Simulation summary

## rock-salt niobium monocarbide, (001) surface plane, 11.1 Å slab
PET-MAD-S 1.6 (machine-learned potential) results
surface energy: 1.45 J/m2
experimental value: NbC (Fm-3m): mean surface energy = 2.35 J/m²

## molybdenum tetraphosphide (MoP4) in C2/c, (001) surface plane, 10.8 Å slab
GGA-PBE results
remark: doubtful: it includes the strain energy of another functional's geometry
surface energy: 1.01 J/m2